A platinum substitutional on titanium in Sr2TiFeO6 (No. 123) (1/4 substitution) was studied in DFT-PBEsol, where its DOS within ~0.4 eV of E_F equals 0.165 states/eV per atom, its spin polarisation near the Fermi level equals -33.78 % and its largest local magnetic moment (spin contribution) equals 2.821 μB.

Co3Cu2AgSn2 (No. 25) was studied in DFT-PBE, where its DOS within ~0.4 eV of E_F equals 0.918 states/eV per atom, its spin polarisation near the Fermi level equals -46.76 % and its largest local magnetic moment (spin contribution) equals 1.260 μB.

Within DFT-PBEsol, a molybdenum substitutional on tantalum in ordered Ta0.5Nb0.5Co2 (No. 216) (1/4 substitution) is found to have a DOS within ~0.4 eV of E_F of 1.489 states/eV per atom and a spin polarisation near the Fermi level of -4.61 %.

Within DFT-PBEsol, a silicon substitutional on arsenic (site 2 of 2) in NiAs (No. 8) (1/18 substitution) is found to have a DOS within ~0.4 eV of E_F of 0.491 states/eV per atom.

A neutral silicon-site vacancy in WSiC2 (No. 160) (28-atom simulation cell) was studied in DFT-PBEsol, where its DOS within ~0.4 eV of E_F equals 0.379 states/eV per atom.

Within DFT-PBE, a neutral antimony-site vacancy (site 1 of 2) in SnGeSb4Te8 (No. 2) (28-atom simulation cell) is found to have a DOS within ~0.4 eV of E_F of 0.454 states/eV per atom.

CuZnO2 (No. 156) was studied in AM05, where its DOS within ~0.4 eV of E_F equals 0.707 states/eV per atom.

A neutral oxygen interstitial defect in Zr6Co4GeSi5 (No. 8) (48-atom simulation cell) was studied in DFT-PBE, where its DOS within ~0.4 eV of E_F equals 0.703 states/eV per atom.

Pb2HfNbO6 (No. 123) was studied in DFT-PBE (remark: doubtful), where its DOS within ~0.4 eV of E_F equals 0.298 states/eV per atom.

ScRu2 (P63/mmc) was studied in DFT-PBEsol, where its DOS within ~0.4 eV of E_F equals 1.023 states/eV per atom.

Within DFT-PBE, AgIn (No. 187) is found to have a DOS within ~0.4 eV of E_F of 0.319 states/eV per atom.

Within DFT-r2SCAN, a silver substitutional on palladium in Co3Pd (No. 25) (1/8 substitution) is found to have a DOS within ~0.4 eV of E_F of 0.721 states/eV per atom, a spin polarisation near the Fermi level of -66.16 %, a M_tot per cell of 46.27 μB and a largest local magnetic moment (spin contribution) of 2.004 μB.